| formula | system | method | remark | lattice strain along c if the cell were freed [%] | lattice strain perpendicular to c if the cell were freed [%] | linear lattice strain per dopant density [Å³] | theoretical change in the band gap from the dopants' lattice strain alone [eV] |
|---|---|---|---|---|---|---|---|
| 3.0×10²¹ cm⁻³ Pb-doped SiC (polytype 4H, P63mc, Si-site dopant fraction 6.25%) | neutral dopants in periodic images, 4 C neighbours (hexagonal site), cell of undoped host at r2SCAN, 3m | r2SCAN | not checked against measurements; another form is close in energy, and other methods may prefer it | 1.411 | 1.308 | 4.44 | -0.003 |
| 1.3×10²¹ cm⁻³ Zn-doped SiC (polytype 4H, P63mc, C-site dopant fraction 2.78%) | neutral dopants in periodic images, 4 Si neighbours (hexagonal site), cell of undoped host at r2SCAN, 3m | r2SCAN | not checked against measurements; another form is close in energy, and other methods may prefer it | 1.091 | 0.473 | 5.05 | -0.030 |